Ag3Ca4Rh (10-10) (R-3m) (4.4 Å thick) was studied in hybrid DFT (HSE06) (remark: doubtful), where its DOS within ~0.2 eV of EF equals 0.475 states/eV per atom.
Within HISS, Mo2NbW (110) (F-43m) (6.7 Å thick) (remark: doubtful: it includes the strain energy of another functional's geometry) is found to have a γ_surf of 3.61 J m⁻².
CrIr5 (010) (Cmmm) (5.7 Å thick) was studied in r²SCAN+SOC, where its calculated energy band gap equals 0.00 eV.
A neutral arsenic-on-cobalt antisite defect (As_Co) in AsCo2Sc5 (Fmmm) (calculated in a cell of 32 atoms) was studied in DFT (PBEsol), where its DOS within ~0.4 eV of EF equals 0.935 states/eV per atom.
Within DFT (r2SCAN), a neutral silver vacancy defect (Vac_Ag) (site 1 of 2) in Ag2CuS4Si (I-4) (calculated in a cell of 32 atoms) is found to have a mean outward relaxation of the nearest neighbours around the defect of -0.125 angstrom and a largest atomic shift in the host crystal of 0.131 angstrom.
A neutral hydrogen interstitial (H_i) in Mn4TiW (F-43m) (24-atom cell, chemical potentials of the pure elements) was studied in hybrid DFT (HSE06) (remark: doubtful: it includes the strain energy of another functional's geometry), where its E_f equals 0.22 eV.
A thin (101)-oriented layer of H2Ra2Te (thickness: approx. 8 Å, indexing: ordered cell) was studied in DFT (r2SCAN), where its calculated energy band gap equals 2.20 eV.
BiInMg2 (100) (Pmmn) (13.3 Å thick) was studied in rev-vdW-DF2 (remark: doubtful: the cells may differ in a second way, such as a distortion that only some of them made, so their differences needn't come from the stated change), where its electron work function equals 4.00 eV.
Within DFT (r2SCAN), F6MnTi (R-3) is found to have a calculated maximum gap around the Fermi energy of 1.767 eV and a calculated occupied-unoccupied gap of 1.767 eV.
Within DFT (r2SCAN), Hg3Pb3SSeTe4 (Cm) is found to have an atomic volume of 34.4 Å^3/atom.
Within DFT (r2SCAN), MnNi4Ge6 (I-42m) is found to have a DOS within ~0.4 eV of EF of 0.438 states/eV per atom, a spin polarization near the Fermi level of -11.50 % and a maximum site-projected spin moment of 4.246 Bohr magnetons.
A vanadium-on-silicon substitution (site 2 of 2) in coesite (O2Si) (C2/c) (1-in-8 replacement) was studied in hybrid DFT (HSE06), where its calculated maximum gap around the Fermi energy equals 2.941 eV, its calculated occupied-unoccupied gap equals 2.941 eV, its net spin magnetisation per cell equals 1 Bohr magnetons and its maximum site-projected spin moment equals 0.789 Bohr magnetons. As measured, undoped O2Si (amorphous) has a band gap of 8.9 eV (approximate).